Simulation summary

According to r²SCAN+rVV10, a surface Hf atom (bonded to 6 O and H, and to C of the adsorbate; 1.6 Å below the adsorbate-free surface's top heavy atom) beside intact adsorbed HfCp2Me2 on hydroxylated monoclinic HfO2(-111), with 2.3 terminal OH and 2.3 bridging OH per nm² (coverage 0.76 per nm²) has a shortest Hf–O bond length of 2.03 Å, a longest Hf–O bond of 2.22 Å, a d(Hf–H) of 2.35 Å and a Hf(surface)-C(adsorbate) bond distance of 2.78 Å.